DFT results

BEEF-vdW run on orthorhombic BaAg₅Ga₂(0 1 0) surface (Immm, no. 71), 11.3 Å thick film finished: WF = 3.82 eV
HSE06 hybrid DFT run on ScRhCuSi2 (I-4m2), (100) surface, 3.8 Å film finished: WF = 4.40 eV
HSE06 hybrid DFT run on Ba4Sr3Ca2 (C2/m), (010) surface, 13.3 Å film finished: WF = 2.51 eV
DFT (PBEsol) run on orthorhombic TiTa(1 0 0) surface (Cmmm, no. 65), 6.9 Å thick film finished: WF = 4.78 eV
HSE06 hybrid DFT run on YSc2S3 (P-3m1), (10-10) surface, 12.9 Å film finished: WF = 3.70 eV
DFT (PBEsol) run on Mg₄Pt₂Ga₃, (100)-oriented film, roughly 14 angstroms thick, using the ordered phase's crystallographic axes finished: WF = 3.15 eV
HSE06 hybrid DFT run on rhombohedral palladium(0001) surface (R-3m, no. 166), 4.5 Å thick film finished: WF = 5.19 eV; vs experimental value: Pd (Fm-3m): work function 5 eV (photoelectric)
TM run on orthorhombic PdCrO₄(1 0 0) surface (Cmmm, no. 65), 9.4 Å thick film finished: WF = 6.93 eV
DFT-LDA run on orthorhombic YWO₄(0 1 0) surface (Cmmm, no. 65), 3.4 Å thick film (remark: doubtful) finished: WF = 3.97 eV
rVV10 run on CoPtSe4 (P2/m), sheet, 3 layers finished: WF = 5.60 eV
r2SCAN+SOC run on trigonal Ta₂W₃Mo₄(11-20) surface (P-3m1, no. 164), 6.7 Å thick film finished: WF = 4.75 eV
DFT (PBEsol) run on tetragonal Sc₃AuAl₂(1 1 0) surface (P4/mmm, no. 123), 9.6 Å thick film finished: WF = 3.72 eV
DFT (PBEsol) run on orthorhombic CaPd₂Sn(0 0 1) surface (Pmmn, no. 59), 10.6 Å thick film finished: WF = 2.97 eV
r2SCAN meta-GGA run on monoclinic SrRuSi₂(1 0 0) surface (P2₁/m, no. 11), 9.0 Å thick film finished: WF = 2.34 eV
GAM run on tetragonal TaSe₄(1 1 0) surface (P4/mcc, no. 124), 12.5 Å thick film finished: WF = 3.80 eV
HISS run on Ta₅W₄Zn, (101)-oriented film, ≈13-Å-thick layer, film plane {510} in the underlying cubic frame finished: WF = 3.96 eV